DFT results

Q: What does r2SCAN meta-GGA give for cubic La3RuSb [Pm-3m] (remark: doubtful; without LO-TO splitting)?
A: The top zone-centre optical mode is 127 cm⁻¹.

Q: What does r2SCAN meta-GGA give for tetragonal Mg2HfZr7Zn2 [I4mm]?
A: The lattice parameter a is 4.552 angstrom, the lattice parameter c is 25.19 angstrom, the density is 6.340 g cm⁻³, the avg. NN distance rNN is 3.023 angstrom, the shortest center-to-vertex distance in the Hf coordination polyhedron is 2.890 angstrom and the longest Hf bond length in the first coordination shell is 3.219 angstrom.